{"formula": "interstitial F at the Σ11 (113)[1-10] symmetric tilt grain boundary in fluorite CoSi2", "case": "1.07 solute atoms per nm²", "xc": "RPBE", "remark": "not checked against measurements", "segregation energy at the most favourable site relative to the corresponding bulk CoSi2 site, negative if bound [eV]": -2.62}